α-cristobalite SiO$_{2}$(101) slab bearing 4.9 single silanols (≡Si-OH) per square nanometer of surface, band of the scissor of NH2 bonded to Mo (one mode per cell) at the reacting site after the step O-MoOCl3* + NH3 → O-MoOCl2(NH2)* + HCl (earlier: MoOCl4 binds at O-H and loses Cl as HCl), cell area 1.6 nm²; PBEsol (remark: not checked against measurements; the product may have lower forms); IR band intensity per simulation cell (electric field along the surface normal): 0.3 km/mol
bare Pt(111), ordered monolayer of the phosphonic acid C4H11O3P (R-PO(OH)2 → RPO3H* + ½ H2, R = butyl), 3.75 molecules per nm², 1 per cell; r²SCAN+rVV10 on rev-vdW-DF2 geometries (remark: this kind of calculation missed its lab check; such changes were mostly too negative); work-function modification Δϕ due to the coating: -1.76 eV
interstitial H near the SiO$_{2}$/Si$_{0.5}$Ge$_{0.5}$(001) interface, with the Si$_{0.5}$Ge$_{0.5}$ strained to Si, d = 0.9 Å from interface 2 into a-SiO$_{2}$, bonding: 1 O (q = +1), 1 Si (q = -1); HSE06 (remark: one site in one model; its rebonding leaves an atom further out short of a bond; this method missed its lab check); U_eff (q = 0): 0.10 eV
polar orthorhombic (Pca21) HfO2 with Y on 12.5% of the cation sites and compensating vacancies on 3.12% of the O sites, (001) film at +2% biaxial strain, one quasi-random Hf28Y4O62 cell, uniform polarization reversal with oxygen crossing the cation planes, through Pbcm; PBEsol (remark: not checked against measurements); ferroelectric switching barrier: 183.2 meV per formula unit; energy of the polarization-reversed state with respect to the starting state, for a fixed dopant arrangement: 18.7 meV per formula unit; P$_{s}$ along c (ΔP/2): 74.5 μC cm⁻²
zinc blende Al0.67Sc0.33N with Mg on 4.17% of the cation sites and Hf on 4.17% of the cation sites, stress-free, one quasi-random Al28Sc16Hf2Mg2N48 cell; LDA (remark: not checked against measurements); lattice constant a: 4.530 Å
excess boron atom in a-Ta$_{2}$N, lowest-energy site, averaged over cells; r2SCAN (remark: a most stable site has a host atom moved to another place, and a lower one may have been missed; a learned potential made the glass); nearest-neighbour count of B: 7.7
Mn in place of Ti paired with a vacancy of O at the 180° domain wall on (100) in tetragonal BaTiO3, with a and b clamped to SrTiO3, charge 0, defect at (0.5, 0.5, 0.5) and (0.5, 0.5, 0) of the non-polar parent's cell, one defect per 65 Å² of wall; LDA on r²SCAN+rVV10 geometries (remark: not checked against measurements; one structure has almost no gap; the spin state differs between the structures; the defect partly reverses its neighbours); trapping energy of the defect at the domain wall, positive if attractive: 0.040 eV; absolute energy difference between the two domains: 0.018 eV
vacuum-separated HfO$_{2}$ (001) slab containing 6 cation planes and constructed from the non-centrosymmetric orthorhombic structure (space group Pca2_1), polar axis ∥ c, H$_{2}$O coverage of 1 per 26 Å² cell on each face, face signs from as-cut P; r²SCAN+rVV10 (remark: not checked against measurements; the film left that phase as it relaxed, and what it became depends on the search); ⟨M–O⟩ bond length of 3-coordinated O at the negative polar (P⁻) termination: 2.11 Å; average Bader charge of O bonded to 3 cations at the negative polar face: -1.33 e
tetragonal SrTiO$_{3}$ [I4/mcm, tetragonal], manganese replacing titanium, spin-polarized, total moment 4 μB at charge state -1 and 5 μB at charge state -2; HISS (remark: depends on the cell's size; may include a distortion of the host itself); mass-weighted lattice relaxation ΔQ between the -1 and -2 charge states: 3.26 amu^½ Å; largest atomic displacement between the -1 and -2 charge states: 0.22 Å
thermal ALD of Mo$_{5}$Si$_{3}$ on its own Si-terminated (110) surface, MoH2Cp2 then SiH$_{2}$I$_{2}$, doses: 10 Pa for 2 s then 100 Pa for 10 s, with 5 s purges; a mean-field microkinetic model on RPBE//rev-vdW-DF2 (worse than guessing on published processes) (remark: this model missed its lab check; the model has no sink for the precursor's carbon, so any that stays limits growth; some by-products' volatility is assumed; no growth of Mo5Si3, with solid SiC favoured; that may be false, as this functional puts deposition too far uphill); net growth per cycle (GPC) of Mo at 100 °C: 0.00 atoms/nm²; net growth per cycle (GPC) of Si at 100 °C: 0.00 atoms/nm²
Al(acac)(CH$_{3}$)$_{2}$* → Al(acac)(CH$_{3}$)* + CH$_{3}$* on Rh(100), acac: acetylacetonate; optB88-vdW//rev-vdW-DF2 (remark: the same calculation in rev-vdW-DF2 missed its lab check); E$_{TS}$ − E$_{IS}$, with the adsorbed reactant as initial state: 0.24 eV; transition-state energy referenced to the vapour-phase reactant: -2.16 eV
partially F-terminated AlN(0001) (three F to every four top Al atoms), C atom (in C2H6Ga; bonded to 3 H and Ga) of reacted GaMe3 (split into C2H6Ga (on Al and F) and CH3 (on Al)), adsorbed at an areal density of 1.00/nm²; PBEsol ΔSCF on r²SCAN+rVV10 geometries (remark: its lab check passed, but had no case like this; the slab has an unscreened polarization field; the slab's own field lowers the top's lines by roughly 0.55 eV against the substrate's; other products may be lower); C 1s BE (vs. E$_{vac}$ of the adsorbate-free surface, one-point calibration to experiment): 290.05 eV
a-InZnO (In:Zn = 5:1), In atom (bonded to 6 O; 3.90 Å from the defect) at interstitial H (charge -1; as H on metal; nearest metals In at 1.8 Å, In at 1.9 Å, Zn at 2.2 Å, Zn at 3.5 Å and In at 3.5 Å); HSE06 on r²SCAN geometries (remark: such values missed their lab check, which had only other elements; a learned potential made the glass; usually not the lowest form at this charge); ¹¹⁵In C_Q: 317 MHz
the reaction SiHN(CH3)2* → SiN(CH3)2* + H* on Co/Si-terminated CoSi2(110); r²SCAN+rVV10//rev-vdW-DF2 (remark: the same calculation in rev-vdW-DF2 missed its lab check); E$_{TS}$ − E$_{IS}$, with the adsorbed reactant as initial state: 0.03 eV
β-Si$_{3}$N$_{4}$(0001) surface with 6.0 NH$_{2}$/nm² and 6.0 NH/nm², reaction N-H* + Al(OMe)3 → N-Al(OMe)2* + MeOH (first ligand exchange), 1.50 nm² supercell; HSE06-D3(BJ)//r²SCAN+rVV10 with a ωB97M-V cluster correction (remark: r2SCAN+rVV10 missed its lab check on barriers; a higher saddle may lie on the way; a lower path may exist); energy barrier relative to the adsorbed reactants: 1.65 eV; energy of the transition state with respect to the infinitely separated reactants: -0.45 eV; reverse activation energy relative to the adsorbed products: 0.83 eV
gas-phase ligand-exchange reaction RuOF$_{4}$ + AlI$_{3}$ → RuOF$_{3}$I + AlFI$_{2}$; transition-state theory with Eckart tunneling on PW6B95-D3(BJ)//ωB97X-D3(BJ) (remark: not checked against measurements; in ωB97M-V at 300 °C it's limited by collisions, so only an upper bound; overstated, as the saddle lies below the reactants); log₁₀ of the rate coefficient in cm³ molecule⁻¹ s⁻¹ at 100 °C in the high-pressure limit: -9.7; log₁₀ of the rate coefficient in cm³ molecule⁻¹ s⁻¹ at 200 °C in the high-pressure limit: -9.7; log₁₀ of the rate coefficient in cm³ molecule⁻¹ s⁻¹ at 300 °C in the high-pressure limit: -9.6; log₁₀ of the rate coefficient in cm³ molecule⁻¹ s⁻¹ at 400 °C in the high-pressure limit: -9.6
gas-phase dissociative electron attachment e⁻ + Sb(NEtMe)2(OH) → Sb(NEtMe)(OH)⁻ + NEtMe; ωB97M-V//ωB97X-D3(BJ) (remark: not checked against measurements); 0 K thermochemical threshold energy: 1.27 eV
2H-MoS2 (P63/mmc) with P on 1.56% of the S sites (5.8×10²⁰ cm⁻³), bulk layered crystal, periodic array of neutral dopants, at the undoped r2SCAN+rVV10 lattice, no spin-orbit coupling; LAK on r²SCAN+rVV10 geometries (remark: not checked against measurements); valence band maximum minus Fermi energy for the pristine crystal with an equal number of holes in the rigid-band picture: 0.324 eV; DOS at the Fermi level in the rigid-band approximation (undoped host, same hole density): 2.9e+21 per eV per cm³
a-InGaO (In:Ga = 1:2), O atom (neighbours Ga at 1.79 Å (which has 4 O), Ga at 1.91 Å (5 O), In at 2.11 Å (5 O), In at 2.51 Å (6 O); 2.61 Å from the defect) at interstitial H (charge -1; as H on metal; nearest metals Ga at 1.6 Å, In at 2.5 Å, Ga at 2.7 Å, Ga at 2.8 Å and In at 3.5 Å); HSE06 on r²SCAN geometries (remark: such values missed their lab check; a learned potential made the glass; usually not the lowest form at this charge; includes a lasting rearrangement of the glass); ¹⁷O quadrupolar coupling constant C_Q: 3.09 MHz; η$_{Q}$: 0.73
antipolar orthorhombic (Pbca) Hf0.5Zr0.5O2 with Ca on 6.25% of the cation sites and compensating vacancies on 3.12% of the O sites, clamped to the polar phase's (111) plane at +2% biaxial strain, in its own lowest orientation, one quasi-random Hf15Zr15Ca2O62 cell; r2SCAN (remark: not checked against measurements); energy difference from the polar Pca2_1 film, E − E$_{film}$(Pca2_1): -5.9 meV per formula unit
amorphous InGa$_{3}$Zn$_{2}$O$_{8}$ with an amorphous Al$_{2}$O$_{3}$ overlayer, O atom (bonded to 2 Al at 1.80 to 1.88 Å, 1 Ga at 1.86 Å and 1 Zn at 1.99 Å; 4.6 Å from the defect's centre; 0.1 Å into the amorphous Al2O3 from the interface) at an O vacancy (charge +2; 0.2 Å into the amorphous InGa3Zn2O8 from the interface) in a stack; PBEsol ΔSCF on HSE06 geometries (remark: atoms' shifts narrowly missed their lab check; one small model of the interface; includes a wider rearrangement of the stack); O 1s chemical shift relative to the same atom in the absence of the defect: 1.08 eV; O 1s ΔBE, initial-state part (with defect minus without, same atom): 1.26 eV; final-state (screening) contribution to the O 1s binding energy shift relative to the same atom in the defect-free structure: -0.18 eV
Si, complex of a substitutional gallium dopant and an interstitial nickel atom, charge 0, spin 1/2, about Cs symmetry, nucleus: Ga with 4 Si at 2.36 to 2.55 Å and 1 Ni at 2.37 Å, part of the defect, 2.37 Å from the atom with the most spin; HSE06 (remark: the isotropic part lacks core polarization); smallest-magnitude principal value of the ⁶⁹Ga hyperfine tensor: -28.8 MHz; ⁶⁹Ga A-tensor eigenvalue of intermediate magnitude: -33.4 MHz; largest-magnitude principal value of the ⁶⁹Ga hyperfine tensor: 72.1 MHz
In-Ga-Zn oxide (amorphous, 1:2:1 metal atomic ratio), O atom (bonded to 1 In, 1 Ga and 1 Zn; 3.23 Å from the defect) at interstitial H (charge +1; as a hydroxyl; nearest metals Ga at 2.4 Å, Ga at 2.8 Å, Ga at 2.8 Å, Zn at 2.8 Å and Ga at 2.9 Å); LAK on r²SCAN geometries (remark: such values missed their lab check; a learned potential made the glass; includes a lasting rearrangement of the glass); ¹⁷O quadrupolar coupling constant C_Q: 4.93 MHz
Si dangling bond with N, N, O back bonds plus an extra SH, near the interface of Si$_{4}$O$_{5}$N$_{2}$ and Si(001), at a depth of 4.1 Å in amorphous Si$_{4}$O$_{5}$N$_{2}$ from interface 1; r2SCAN (remark: one site in one model; the site was built around H, so may be tight; a lower structure may be missing; not checked against measurements); energy released on binding a free SH radical (positive if bound), charge 0 throughout: 1.22 eV; SH removal energy to a free SH radical with E$_{F}$ at the silicon valence-band maximum: 1.22 eV; E$_{b}$ relative to an isolated SH radical (positive if bound), E$_{F}$ at midgap of Si: 1.22 eV; energy to remove the bound SH as a free radical, with E$_{F}$ at the CBM of Si: 1.22 eV